Calculations on Na2AuGaF6 [C2/m, monoclinic] with PET-MAD-S 1.6 (machine-learned potential) yield a B0 of 39 GPa. Calculations on ZrIr6Al [P4/mmm, tetragonal] with r2SCAN yield a DOS within ~0.2 eV of EF of 0.807 states/eV per atom. Calculations on Ga4As3N [Pm-3m, cubic] with PET-OMat-S (machine-learned potential) yield a B0 of 79 GPa. Calculations on ZnTaNi2 [P4/mmm, tetragonal] with optB86b-vdW (remark: doubtful) yield a Fermi-surface average of vF of 4.099 10⁵ m/s. Calculations on PtCu5In4 [P3m1] with MACE-MPA-0 (machine-learned potential) yield a mean atomic volume of 18.1 Å³ per atom. With LDA, we obtain for TiNb2Al [P42/mmc, tetragonal] (in the TiNb2Sn lattice) a theoretical E_gap of 0.00 eV. Calculations on In3GaP3Sb [Cm, monoclinic] (-3% axial strain in the [010] direction) with r2SCAN yield a maximum first-shell bond length around phosphorus of 2.648 Å and an average lateral strain of 0.748 %. Calculations on BaBi [P63/mmc, hexagonal] with vdW-DF-C09 yield an elastic modulus C44 of 21.90 GPa and a ν_VRH of 0.340. With BEEF-vdW, we obtain for Sr2SBr2 [R-3m] a mean atomic volume of 35.1 Å³ per atom. Calculations on Sn3Pb4Si3 [Imm2] with vdW-DF2 (remark: doubtful: it includes the strain energy of another functional's geometry) yield an E_form of 0.33 eV atom⁻¹. With LDA, we obtain for Mg2NiAl [P63/mmc] (+0.75% uniaxial strain along [1-100]) a DOS within ~0.2 eV of EF of 0.349 states/eV per atom. Calculations on Mn6NiBi2 [P-62m, hexagonal] with PBEsol (remark: not the ground state) yield a net magnetization of 2.26 μ_B/atom. Calculations on chalcopyrite silver aluminium diselenide [I-42d, tetragonal] (ε_biax = -0.5% in the (001) plane) with AM05 yield a strain energy Es of 0.227 meV atom⁻¹ and a mean biaxial stress (tension positive) of -0.291 GPa. With PBEsol, we obtain for Ba2SnTeS6 [Pmn21] an E_form of -1.02 eV atom⁻¹. Calculations on rock salt magnesium monosulfide [Fm-3m, cubic] with PET-OMAD-S (machine-learned potential) yield an energy relative to zinc blende of -78.65 meV atom⁻¹. With SevenNet-0 (machine-learned potential), we obtain for IrNi6Ag [P4/mmm, tetragonal] a B0 of 191 GPa.